DFT results

surface reaction N$_{2}$H$_{4}$(ads) + Cl(ads) → NH$_{2}$NH(ads) + HCl(ads) on Ru(0001) bearing 6.9 preadsorbed Cl per nm², simulation cell of 1.02 nm² in the surface plane; RPBE//rev-vdW-DF2 (remark: an adsorbed state may be short-lived; the barrier may be too high, as the path starts above the reactants' lowest state); reverse activation barrier from the separately adsorbed products: 0.56 eV